First-principles data

| compound | system | functional | remark | result |
|---|---|---|---|---|
| amorphous Al2O3 with 7.2 OH/nm² | reaction MoCl5 → MoCl4* + Cl* at a full inhibitor layer of 1,3-diisopropylimidazol-2-ylidene (bound by IiPr → IiPr*; 0.9 per nm²), A = 1.11 nm², P = 10 Pa | transition-state theory on rev-vdW-DF2//r²SCAN+rVV10 | not checked against measurements; a product has no bond to the surface, and might desorb; a surface atom is drawn up, over an unknown barrier; from a constrained structure, not a true saddle; one patch of a glass that a learned potential made; the product can fall back, so it assumes a further step that takes 1 s; the slab has a lower form; with estimated vibrations | common logarithm of the net per-site reaction rate in s⁻¹ at 250 °C, competition from other reactions ignored 2.2; common logarithm of the net per-site reaction rate in s⁻¹ at 400 °C, competition from other reactions ignored 0.4; common logarithm of the net per-site reaction rate in s⁻¹ at 550 °C, competition from other reactions ignored -2.1 |
| monoclinic Hf0.5Zr0.5O2 (P21/c) alloyed with Si at 6.25% of the metal sites | fully relaxed Hf15Zr15Si2O64 supercell, one special quasi-random structure | r²SCAN+rVV10 | - | monoclinic angle 99.5 deg; cell volume normalized per cation site 34.53 Å^3 |
| gas-phase dissociative ionization e⁻ + GaHMe2 → GaMe2 + H⁺ + 2 e⁻ | - | ωB97M-V//ωB97X-D3(BJ) | not checked against measurements | thermochemical onset at 0 K 16.87 eV |
| gaseous HfCp(OMe)3 | - | PBE0-D3(BJ) | - | magnitude of the dipole moment 1.31 D; energy of the highest occupied molecular orbital -6.97 eV; theoretical HOMO/LUMO gap, ΔE_H-L 6.74 eV; zero-point vibrational energy (ZPVE) 546.5 kJ mol⁻¹; standard absolute molar entropy, 298 K 551 J/(mol K); harmonic frequency of the strongest IR band 1221 1/cm |